Calculated properties

At the r²SCAN+rVV10 level, rhombohedral Bi3S6Sc [No. 148] shows a total magnetic moment per atom of 0.0 Bohr magnetons per atom.
At the r2SCAN level, orthorhombic RhSc3Zn2 [No. 65] shows a total magnetic moment per atom of 0.0 Bohr magnetons per atom.